{"formula": "Mn₅SiB₂", "sg": "No. 140", "xc": "r2SCAN meta-GGA", "electrons per atom (filled shells, Mn 3d)": 5.9, "band centre from the Fermi level (filled shells, Mn 3d) [eV]": -2.46, "electrons per atom (filled shells, Si 3p)": 3.1, "band centre from the Fermi level (filled shells, Si 3p) [eV]": -4.30, "electrons per atom (filled shells, B 2p)": 2.7, "band centre from the Fermi level (filled shells, B 2p) [eV]": -4.58}
{"formula": "ordered Na₀.₅Li₀.₅TbSe₂", "sg": "No. 74", "xc": "r2SCAN meta-GGA", "mean electron mass [m_e]": 0.47}
{"formula": "Y4(Te4O10)(SO4)4", "sg": "P-1", "xc": "r2SCAN meta-GGA", "elastic constant (C11) [GPa]": 60.3, "elastic constant (C12) [GPa]": 33.3, "elastic constant (C13) [GPa]": -9.2, "elastic constant (C22) [GPa]": 66.4, "elastic constant (C23) [GPa]": 2.2, "elastic constant (C33) [GPa]": 75.8}
{"formula": "C₁₅H₁₈O₅", "sg": "No. 4", "xc": "r²SCAN+rVV10", "distance to the next valence band [eV]": 0.00}
{"formula": "NaBiCd₂Cl₈", "sg": "No. 10", "xc": "r²SCAN+rVV10", "mean electron mass [m_e]": 0.65}
{"formula": "NaGaGeTe₃", "sg": "No. 63", "xc": "r²SCAN+rVV10", "electrons per atom (filled shells, Te 5s)": 1.8, "band centre from the Fermi level (filled shells, Te 5s) [eV]": -11.20, "electrons per atom (filled shells, Te 5p)": 4.4, "band centre from the Fermi level (filled shells, Te 5p) [eV]": -2.74}
{"formula": "IrF₄", "sg": "No. 19", "xc": "r2SCAN meta-GGA", "bulk modulus [GPa]": 44}
{"formula": "Mg₅Ag₅Zn₂", "sg": "No. 166", "xc": "r2SCAN meta-GGA", "volume [Å³/atom]": 18.1}
{"formula": "FrFe(SeO₄)₂", "sg": "No. 148", "xc": "r²SCAN+U", "mean Bader charge (Fr) [e]": 0.94, "mean Bader charge (Fe) [e]": 2.06, "mean Bader charge (Se) [e]": 3.00, "mean Bader charge (O) [e]": -1.12}
{"formula": "CaLa₂InO", "sg": "No. 123", "xc": "r²SCAN+rVV10", "energy of formation [eV/atom]": -1.61}
{"formula": "YIrPdIn", "sg": "No. 216", "xc": "r2SCAN meta-GGA", "remark": "metallic, and in good metals electrons carry most of the heat", "bulk over shear modulus": 5.35, "longitudinal sound speed [km/s]": 3.92, "transverse sound speed [km/s]": 1.52, "mean sound speed [km/s]": 1.72, "Debye temperature [K]": 193, "minimum lattice thermal conductivity [W/(m K)]": 0.55}
{"formula": "CrAsTe", "sg": "Pca21", "xc": "r2SCAN meta-GGA", "energy above hull [meV/atom]": 6, "cohesive energy [eV/atom]": 3.22, "density [g/cm³]": 6.45, "formation energy with spin-orbit coupling [eV/atom]": -0.336}
{"formula": "Zn₅Ga", "sg": "No. 65", "xc": "r2SCAN meta-GGA", "nearest neighbours (Zn–Zn) [Å]": 2.72, "nearest neighbours (Zn–Ga) [Å]": 2.76}
{"formula": "CaSnV₂O₈", "sg": "No. 12", "xc": "r2SCAN meta-GGA", "elastic constant (C46) [GPa]": -4.5}
{"formula": "EuMgRh", "sg": "No. 189", "xc": "r2SCAN meta-GGA", "resistivity times mean free path along worst axis [×10⁻¹⁶ Ω m²]": 27.1, "spin polarisation of current [%]": -38}
{"formula": "LiRhSnO₄", "sg": "No. 74", "xc": "r2SCAN meta-GGA", "gap slope with pressure [meV/GPa]": 9.0, "theoretical gap slope with log volume [eV]": -1.06, "theoretical least direct gap slope with log volume [eV]": -1.06, "hydrostatic bulk modulus [GPa]": 117}